With r²SCAN, we obtain for Ba2Pd4ZnIn3 [P-4m2] a nearest-neighbour Pd–In distance of 2.69 angstrom, a nearest-neighbour Pd–Zn distance of 2.69 angstrom and a nearest-neighbour Ba–Pd distance of 3.50 angstrom.
Calculations on ScRuSn2 [I4/mmm] with r²SCAN yield a D(EF) of 0.39 per eV per atom.